Simulation summary

thermal ALD of ScSi on Sc/Si-terminated ScSi(010) (axes c < a < b) from ScCp3, then SiHCl3, then H2, doses: 10 Pa for 2 s then 100 Pa for 10 s then 100 Pa for 10 s, with 5 s purges / a mean-field microkinetic model on r2SCAN+rVV10//rev-vdW-DF2 (worse than guessing on published processes) (remark: this model missed its lab check; the model has no silicide that is richer in Si; the precursor already loosens a ligand as it lands; the model has no sink for the precursor's carbon, so any that stays limits growth; some by-products' volatility is assumed; no growth of ScSi, with solid SiC favoured; that may be false, as this functional puts deposition too far uphill) / net growth per cycle (GPC) of Sc at 200 °C 0.00 atoms/nm² / net growth per cycle (GPC) of Sc at 300 °C 0.00 atoms/nm² / net growth per cycle (GPC) of Sc at 400 °C 0.00 atoms/nm²